At the PBE0-D3(BJ)//ωB97X-D3(BJ) level, the gas-phase dissociative electron attachment e⁻ + CuCl(NH3) → Cu(NH3)⁻ + Cl (remark: not checked against measurements) shows a thermochemical threshold at 0 K of 4.53 eV.
At the B2GP-PLYP-D3(BJ)//ωB97X-D3(BJ) level, the gas-phase dissociative electron attachment e⁻ + GaH(OMe)2 → Ga(OMe)2 + H⁻ (remark: not checked against measurements) shows a thermochemical threshold at 0 K of 2.82 eV.
According to B2GP-PLYP-D3(BJ)//ωB97X-D3(BJ), the gas-phase dissociative ionization e⁻ + Zn(OSiMe3) → Zn⁺ + OSiMe3 + 2 e⁻ (remark: not checked against measurements) has a thermochemical threshold at 0 K of 11.40 eV.
At the ωB97M-V//ωB97X-D3(BJ) level, the gas-phase ion-pair formation e⁻ + SbMe2(NCO) → SbMe(NCO)⁺ + CH3⁻ + e⁻ (remark: not checked against measurements) shows a thermochemical threshold at 0 K of 10.24 eV.
At the r2SCAN-D4//ωB97X-D3(BJ) level, the gas-phase ion-pair formation e⁻ + SiMe(CF3) → SiMe⁺ + CF3⁻ + e⁻ (remark: not checked against measurements) shows a thermochemical threshold at 0 K of 8.55 eV.
At the ωB97M-V//ωB97X-D3(BJ) level, the gas-phase dissociative electron attachment e⁻ + TaOI → TaO⁻ + I (remark: not checked against measurements; a ground state's spin is unsure) shows a thermochemical threshold at 0 K of 1.95 eV.
According to ωB97M-V//ωB97X-D3(BJ), the gas-phase reaction e + WOI2 → WI2 + O⁺ + 2e (remark: not checked against measurements) has a thermochemical threshold at 0 K of 21.33 eV.
According to ωB97M-V//ωB97X-D3(BJ), SbBr2⁺ formation from gas-phase SbOBr2 (e⁻ + SbOBr2 → SbBr2⁺ + O + 2e⁻) (remark: not checked against measurements) has a thermochemical threshold at 0 K of 11.04 eV.
At the CCSD(T)//ωB97X-D3(BJ) level, the gas-phase dissociative ionization e⁻ + GeOCl2 → GeCl2 + O⁺ + 2 e⁻ (remark: not checked against measurements) shows a thermochemical threshold at 0 K of 16.93 eV.
At the r2SCAN-D4//ωB97X-D3(BJ) level, the gas-phase reaction e + S2F2 → SSF + F⁺ + 2e (parent molecule: disulfur difluoride) (remark: not checked against measurements) shows a thermochemical threshold at 0 K of 20.67 eV.
At the r2SCAN-D4//ωB97X-D3(BJ) level, the gas-phase dissociative ionization e⁻ + BCl3(NHMe2) → BCl3⁺ + HNMe2 + 2 e⁻ (remark: not checked against measurements) shows a thermochemical threshold at 0 K of 12.43 eV.
At the PBE0-D3(BJ)//ωB97X-D3(BJ) level, the gas-phase dissociative electron attachment e⁻ + InH2(NiPr2) → InH2⁻ + NiPr2 (remark: not checked against measurements) shows a thermochemical threshold at 0 K of 1.21 eV.
At the CCSD(T)//ωB97X-D3(BJ) level, the gas-phase ion-pair formation e⁻ + NbCl2 → NbCl⁺ + Cl⁻ + e⁻ (remark: not checked against measurements) shows a thermochemical threshold at 0 K of 8.74 eV.
At the CCSD(T)//ωB97X-D3(BJ) level, the dissociative attachment process e + HN3 → H + NNN⁻ in the gas phase (parent molecule: hydrazoic acid) (remark: not checked against measurements) shows a thermochemical threshold at 0 K of 1.16 eV.
According to CCSD(T)//ωB97X-D3(BJ), the gas-phase dissociative electron attachment e⁻ + CHF2OCH3 → CHF2 + OCH3⁻ (parent molecule: difluoromethyl methyl ether) (remark: not checked against measurements) has a thermochemical threshold at 0 K of 2.80 eV.
At the B2GP-PLYP-D3(BJ)//ωB97X-D3(BJ) level, the gas-phase reaction e + SiHCl2 → SiCl2 + H⁺ + 2e (remark: not checked against measurements) shows a thermochemical threshold at 0 K of 15.57 eV.
At the B2GP-PLYP-D3(BJ)//ωB97X-D3(BJ) level, the gas-phase ion-pair formation e⁻ + Ni(CO)3(OH2) → Ni(CO)2(OH2)⁻ (as loosely held pieces) + CO⁺ + e⁻ (remark: not checked against measurements; the double hybrid and the other functionals disagree; spin-contaminated) shows a thermochemical threshold at 0 K of 17.07 eV.
According to ωB97M-V//ωB97X-D3(BJ), the electron-induced ion-pair dissociation of gaseous Co(CO)(NO)(PH3) into PH3⁺ and Co(CO)(NO)⁻ (remark: not checked against measurements; spin-contaminated) has a thermochemical threshold at 0 K of 9.40 eV.
According to PBE0-D3(BJ)//ωB97X-D3(BJ), the gas-phase reaction e + SeS2 → SeS + S⁺ + 2e (remark: not checked against measurements) has a thermochemical threshold at 0 K of 12.81 eV.
At the ωB97M-V//ωB97X-D3(BJ) level, the gas-phase dissociative ionization e⁻ + SiMe3(NHMe) → SiMe3 + NHMe⁺ (rearranged) + 2 e⁻ (remark: not checked against measurements) shows a thermochemical threshold at 0 K of 10.36 eV.
According to ωB97M-V//ωB97X-D3(BJ), dissociative electron capture by Te(SiH3)Cl in the gas phase giving TeCl + SiH3⁻ (remark: not checked against measurements) has a thermochemical threshold at 0 K of 1.07 eV.
At the B2GP-PLYP-D3(BJ)//ωB97X-D3(BJ) level, the gas-phase ion-pair formation e⁻ + RhO3 → RhO2⁺ + O⁻ + e⁻ (remark: not checked against measurements) shows a thermochemical threshold at 0 K of 11.69 eV.
According to r2SCAN-D4//ωB97X-D3(BJ), the reaction InFI2(g) + e⁻ → InFI⁺(g) + I⁻(g) + e⁻ (remark: not checked against measurements) has a thermochemical threshold at 0 K of 7.64 eV.
At the CCSD(T)//ωB97X-D3(BJ) level, the reaction MoO2(g) + e⁻ → MoO⁺(g) + O⁻(g) + e⁻ (remark: not checked against measurements; some of this molecule's thresholds have a large triples correction; a ground state's spin is unsure) shows a thermochemical threshold at 0 K of 12.49 eV.